Simulation summary

At the HSE06 (partly with r2SCAN force constants) + T-matrix level, Mo on Si's site in 3C-SiC [F-43m] (neutral, 2 unpaired electrons) (remark: not checked against measurements; leaves out scattering by the defect's spin or reorientation; from a small supercell, whose images affect the defect strongly) shows a resonant phonon-scattering frequency of 4.3 THz.